Simulation summary

r2SCAN+rVV10 predicts that Rb2CuNbTe4 (Fddd) has a mass per unit volume of 4.81 g/cm³, an energy relative to competing phases of 0 meV per atom and a cohesion energy of 3.60 eV per atom.
r2SCAN+U+rVV10 gives ordered CrBr₁.₅Cl₁.₅ (R3, No. 146) a mass per unit volume of 3.82 g/cm³ and an energy relative to competing phases of 8 meV per atom.
DFT (r2SCAN) gives Ni₈Cu₃Ga₄Sn₂Ge₂ (Pm, No. 6) a mass per unit volume of 8.38 g/cm³, an energy relative to competing phases of 49 meV per atom, a cohesion energy of 4.15 eV per atom and a D(EF) of 0.45 per eV per atom.
DFT (r2SCAN) gives LaCr₄C₄ (I4/m, No. 87) a mass per unit volume of 6.31 g/cm³, an energy relative to competing phases of 26 meV per atom, a cohesion energy of 5.47 eV per atom and a D(EF) of 0.43 per eV per atom.
DFT (r2SCAN) gives YPt₆Ga₄ (P6̄m2, No. 187) a mass per unit volume of 13.40 g/cm³, an energy relative to competing phases of 126 meV per atom, a cohesion energy of 5.23 eV per atom and a D(EF) of 0.38 per eV per atom.
DFT (r2SCAN) gives Li3Au5 (Cmmm) a mass per unit volume of 13.32 g/cm³, an energy relative to competing phases of -7 meV per atom, a cohesion energy of 3.19 eV per atom and a D(EF) of 0.23 per eV per atom.
r2SCAN+U predicts that Ca₂MgCrO₆ (P2₁/c, No. 14) has a mass per unit volume of 3.90 g/cm³ and an energy relative to competing phases of 154 meV per atom.
DFT (r2SCAN) predicts that Ni7Pd (Fm-3m) has a mass per unit volume of 9.60 g/cm³, an energy relative to competing phases of 41 meV per atom, a cohesion energy of 4.55 eV per atom and a D(EF) of 1.27 per eV per atom.
r2SCAN+rVV10 predicts that GdAg₁₄Cd₆GaSn₆Te₁₄Se₁₄ (C2, No. 5) has a mass per unit volume of 5.99 g/cm³, an energy relative to competing phases of 74 meV per atom and a cohesion energy of 3.08 eV per atom.
DFT (r2SCAN) gives B₇AsO₁₂ (P2₁/c, No. 14) a mass per unit volume of 2.24 g/cm³, an energy relative to competing phases of 24 meV per atom and a cohesion energy of 6.37 eV per atom.
DFT (r2SCAN) gives ThSi (Cmcm, No. 63) a mass per unit volume of 8.84 g/cm³, an energy relative to competing phases of 15 meV per atom, a cohesion energy of 6.01 eV per atom and a D(EF) of 0.57 per eV per atom. In experiments on ThSi (Pnma), the density is 9.03 g/cm³.
DFT (r2SCAN) predicts that Mn₇Pt₂₄Bi (Pm3̄m, No. 221) has a mass per unit volume of 17.89 g/cm³, an energy relative to competing phases of 23 meV per atom, a cohesion energy of 5.48 eV per atom and a D(EF) of 0.75 per eV per atom.
r2SCAN+U predicts that Ni₃Mn₃V₄O₁₆ (R32, No. 155) has a mass per unit volume of 4.53 g/cm³ and an energy relative to competing phases of 16 meV per atom.
DFT (r2SCAN) gives ordered Tl₄Al₂SiTe₁.₅Se₅.₅ (P1, No. 1) a mass per unit volume of 5.80 g/cm³, an energy relative to competing phases of 22 meV per atom and a cohesion energy of 3.36 eV per atom.
r2SCAN+rVV10 predicts that ordered Sb₂Te₀.₅Se₂.₅ (P2₁/c, No. 14) has a mass per unit volume of 5.69 g/cm³, an energy relative to competing phases of 16 meV per atom and a cohesion energy of 2.95 eV per atom.
r2SCAN+D4 gives Ra₂PO₂N₂H (P2₁2₁2₁, No. 19) a mass per unit volume of 7.33 g/cm³ and an energy relative to competing phases of -37 meV per atom.